First-principles data

Q: What does HSE06 on r2SCAN geometries give for an In atom (neighbours O at 2.07, 2.13, 2.14, 2.24 and 2.27 Å; nearest metal Ga at 3.02 Å; 7.21 Å from the defect) at an O vacancy holding one H (charge 0; as H on metal; the missing O was bonded to 1 In and 2 Ga; nearest metals Ga at 1.7 Å, In at 2.3 Å, Ga at 2.5 Å, Ga at 3.5 Å and Zn at 3.6 Å) in InGaZnO4 in a low-density amorphous state at 5.53 g/cm³ (remark: not checked against measurements; a learned potential made the glass; it may ionize in a larger cell; this method's Ga and In couplings were 30 to 70% too small in two measured radicals; the isotropic part lacks core polarization; this form is never the stable one in HSE06)?
A: The isotropic hyperfine constant A_iso of ¹¹⁵In is 118 MHz, the ¹¹⁵In hyperfine coupling tensor principal component (smallest in magnitude) is 117 MHz, the ¹¹⁵In hyperfine interaction along the principal axis of second-strongest coupling is 117 MHz and the largest-magnitude eigenvalue of the In-115 hyperfine matrix is 121 MHz.